Computed values

Ti2AlN (P6_3/mmc, hexagonal), one added atom of magnesium, having taken the site of one Al, which it pushed off by DFT (r2SCAN) -> magnetic moment of Mg 0 μB, relaxation volume 16.9 Å³, shortest Mg-Ti distance 2.83 Å, shortest Mg-Al distance 2.96 Å
Ca/Hf co-doped zinc-blende Al0.75Sc0.25N (4.17% Ca and 4.17% Hf, as fractions of cation sites), stress-free, one quasi-random Al32Sc12Hf2Ca2N48 cell by HSE06 on r2SCAN+rVV10 geometries (remark: this method missed its lab check) -> theoretical band gap (counting any defect levels) 3.59 eV